Calculated properties

We ran r2SCAN meta-GGA on SnPt₂Sr₅ (space group I4/mcm, #140) and found that its electrons per atom (filled shells, Pt 5d) is 9.5, its band centre from the Fermi level (filled shells, Pt 5d) is -2.97 eV, its electrons per atom (filled shells, Sn 5s) is 1.8, its band centre from the Fermi level (filled shells, Sn 5s) is -7.07 eV, its electrons per atom (filled shells, Sn 5p) is 4.2 and its band centre from the Fermi level (filled shells, Sn 5p) is -1.56 eV. When Cr3B2 (space group P4/mbm) is calculated with r2SCAN meta-GGA, the electrons per atom (filled shells, Cr 3d) is 5.1, the band centre from the Fermi level (filled shells, Cr 3d) is -2.84 eV, the electrons per atom (filled shells, B 2p) is 2.5 and the band centre from the Fermi level (filled shells, B 2p) is -4.75 eV. We ran r2SCAN meta-GGA on CoNa₅O₂Te (space group P4/mmm, #123) and found that its electrons per atom (filled shells, Co 3d) is 7.5, its band centre from the valence band top (filled shells, Co 3d) is -1.80 eV, its electrons per atom (filled shells, O 2p) is 5.2, its band centre from the valence band top (filled shells, O 2p) is -3.90 eV, its electrons per atom (filled shells, Te 5s) is 1.8 and its band centre from the valence band top (filled shells, Te 5s) is -10.68 eV. When Rh₄YCa₂Sb₃ (space group P4̄m2, #115) is calculated with r2SCAN meta-GGA, the electrons per atom (filled shells, Sb 5p) is 3.6 and the band centre from the Fermi level (filled shells, Sb 5p) is -3.76 eV. We ran r2SCAN meta-GGA on Y₄Ge₃S₁₂ (space group R3c, #161) and found that its electrons per atom (filled shells, Y 4d) is 1.7, its electrons per atom (filled shells, Ge 4s) is 1.2, its band centre from the valence band top (filled shells, Ge 4s) is -10.01 eV, its electrons per atom (filled shells, Ge 4p) is 2.2, its electrons per atom (filled shells, S 3p) is 4.7 and its band centre from the valence band top (filled shells, S 3p) is -2.33 eV. We ran r2SCAN meta-GGA on Na₃CO₃F (space group R3̄c, #167) and found that its electrons per atom (filled shells, C 2p) is 1.4, its band centre from the valence band top (filled shells, C 2p) is -5.93 eV, its electrons per atom (filled shells, O 2p) is 4.9, its band centre from the valence band top (filled shells, O 2p) is -2.98 eV, its electrons per atom (filled shells, F 2p) is 5.8 and its band centre from the valence band top (filled shells, F 2p) is -2.99 eV. We ran r2SCAN meta-GGA on Ti₂La₂SiO₉ (space group C2/m, #12) and found that its electrons per atom (filled shells, Si 3p) is 0.8, its band centre from the valence band top (filled shells, Si 3p) is -3.88 eV, its electrons per atom (filled shells, O 2p) is 4.9 and its band centre from the valence band top (filled shells, O 2p) is -2.02 eV. We ran r2SCAN meta-GGA on Pt₄PdY (space group F4̄3m, #216) and found that its electrons per atom (filled shells, Y 4d) is 2.0, its band centre from the Fermi level (filled shells, Y 4d) is -3.08 eV, its electrons per atom (filled shells, Pd 4d) is 9.5, its band centre from the Fermi level (filled shells, Pd 4d) is -1.69 eV, its electrons per atom (filled shells, Pt 5d) is 8.9 and its band centre from the Fermi level (filled shells, Pt 5d) is -3.41 eV. When CeLa₂Cs₃S₆ (space group C2/m, #12) is calculated with r²SCAN+rVV10, the electrons per atom (filled shells, Cs 5p) is 6.0, the band centre from the valence band top (filled shells, Cs 5p) is -9.56 eV, the electrons per atom (filled shells, La 5d) is 1.7, the electrons per atom (filled shells, La 4f) is 0.2, the band centre from the valence band top (filled shells, La 4f) is -2.44 eV and the electrons per atom (filled shells, Ce 5d) is 1.7. When Bi₂Pd₃As (space group Cmc2₁, #36) is calculated with r2SCAN meta-GGA, the electrons per atom (filled shells, Pd 4d) is 9.3, the band centre from the Fermi level (filled shells, Pd 4d) is -3.38 eV, the electrons per atom (filled shells, Bi 6s) is 1.8, the band centre from the Fermi level (filled shells, Bi 6s) is -11.08 eV, the electrons per atom (filled shells, Bi 6p) is 3.1 and the band centre from the Fermi level (filled shells, Bi 6p) is -3.38 eV. We ran r2SCAN meta-GGA on ErCl₃O₁₂ (space group P6₃/m, #176) and found that its electrons per atom (filled shells, Er 5d) is 1.2, its band centre from the valence band top (filled shells, Er 5d) is -5.54 eV, its electrons per atom (filled shells, Cl 3p) is 1.4, its band centre from the valence band top (filled shells, Cl 3p) is -7.47 eV, its electrons per atom (filled shells, O 2p) is 4.7 and its band centre from the valence band top (filled shells, O 2p) is -2.85 eV. We ran r²SCAN+rVV10 on SrLaPd (space group Cmcm) and found that its electrons per atom (filled shells, La 5d) is 2.2, its band centre from the Fermi level (filled shells, La 5d) is -1.94 eV, its electrons per atom (filled shells, La 4f) is 0.2, its band centre from the Fermi level (filled shells, La 4f) is -2.28 eV, its electrons per atom (filled shells, Pd 4d) is 9.3 and its band centre from the Fermi level (filled shells, Pd 4d) is -3.46 eV. When HgRb₂Cs₂Sb₂ (space group R3̄m, #166) is calculated with r²SCAN+rVV10, the electrons per atom (filled shells, Sb 5s) is 1.8, the band centre from the valence band top (filled shells, Sb 5s) is -7.99 eV, the electrons per atom (filled shells, Sb 5p) is 4.6 and the band centre from the valence band top (filled shells, Sb 5p) is -0.79 eV. We ran r2SCAN meta-GGA on SnGa₈Zn₆ (space group R3̄, #148) and found that its electrons per atom (filled shells, Sn 5s) is 1.6, its band centre from the Fermi level (filled shells, Sn 5s) is -6.26 eV, its electrons per atom (filled shells, Sn 5p) is 2.2 and its band centre from the Fermi level (filled shells, Sn 5p) is -3.21 eV. We ran r2SCAN meta-GGA on RhMgGe (space group I4/mmm, #139) and found that its electrons per atom (filled shells, Rh 4d) is 8.5, its band centre from the Fermi level (filled shells, Rh 4d) is -2.83 eV, its electrons per atom (filled shells, Ge 4s) is 1.6, its band centre from the Fermi level (filled shells, Ge 4s) is -8.86 eV, its electrons per atom (filled shells, Ge 4p) is 3.3 and its band centre from the Fermi level (filled shells, Ge 4p) is -3.20 eV. We ran r²SCAN+rVV10 on TlPbBiS3 (space group P21/m) and found that its electrons per atom (filled shells, Bi 6s) is 2.0, its band centre from the valence band top (filled shells, Bi 6s) is -10.31 eV, its electrons per atom (filled shells, Bi 6p) is 2.1, its electrons per atom (filled shells, S 3p) is 4.7 and its band centre from the valence band top (filled shells, S 3p) is -2.61 eV.